1. H-passivated Si(111) (one H per top-layer Si), recoil ejection of SiH from the surface, single trajectory, recoil energy 8.74 eV, whole SiH group kicked along the outward surface normal, 3 Si–Si bonds to the surface, group's Si atom 1.50 Å below the topmost atom, 1.15 nm² cell, 0 K: r2SCAN molecular dynamics maximum atomic displacement in the slab as the SiH clears the surface 0.27 Å